[r²SCAN] a-W64B20N16, spin-unpolarized (remark: a learned potential made the glass): mean Bader charge of B = -0.95 e, mean Bader charge of N = -1.54 e, mean Bader charge of W = 0.70 e
[r2SCAN+rVV10] polar orthorhombic (Pca21) Hf0.5Zr0.5O2 with B on 6.25% of the cation sites and compensating vacancies on 1.56% of the O sites, stress-free, one quasi-random Hf15Zr15B2O63 cell: mean Bader charge of B = 2.42 e, mean Bader charge of Hf = 2.73 e, mean Bader charge of Zr = 2.68 e, mean Bader charge of O = -1.37 e